Pm-3m SrTiO3(100) on P4/nmm SmSF(001) | r²SCAN+rVV10 with HSE06 band edges (remark: 4f levels left out) | valence band discontinuity ΔEv (positive if higher in SrTiO3): 0.43 eV | conduction band discontinuity ΔEc (positive if higher in SrTiO3): 1.73 eV
SrSi on AlN(0001) | r²SCAN | interfacial energy γ: 1.58 J m⁻²